Computed values

Compound & Symmetry & System & Functional & Remark & Result \\
\hline
AuAl & P21/m & N–vacancy defect pair (N_i–V_Al), vacancy on the 2e Al site whose nearest neighbor is Au at 2.59 Å, in a hole beside the vacant site, cell with β = 92° & DFT-PBEsol & not checked against measurements; a lower pair with a displaced host atom isn't counted; only metastable, as the same atoms are lower as a pair & defect formation energy relative to the lowest-energy N site at the Au-rich limit where a native defect becomes spontaneous 1.12 eV; defect formation energy relative to the lowest-energy N site at the Al-rich limit where a native defect becomes spontaneous 3.03 eV; relative formation energy of N (most stable site = 0) at chemical potentials midway between the two limits 2.08 eV \\
CuAl2 & I4/mcm & N–vacancy defect pair (N_i–V_Al) & DFT-PBEsol & not checked against measurements & defect formation energy relative to the lowest-energy N site at the Cu-rich limit where a native defect becomes spontaneous 0.94 eV; defect formation energy relative to the lowest-energy N site at the Al-rich limit where a native defect becomes spontaneous 1.38 eV; relative formation energy of N (most stable site = 0) at chemical potentials midway between the two limits 1.16 eV \\
Al3V & I4/mmm & N–vacancy defect pair (N_i–Vac_Al), empty 2b Al site, TiAl3-type (D0_22) structure & RPBE & not checked against measurements & defect formation energy relative to the lowest-energy N site at the Al-rich limit where a native defect becomes spontaneous 1.41 eV; defect formation energy relative to the lowest-energy N site at the V-rich limit where a native defect becomes spontaneous 0.00 eV; relative formation energy of N (most stable site = 0) at chemical potentials midway between the two limits 0.35 eV \\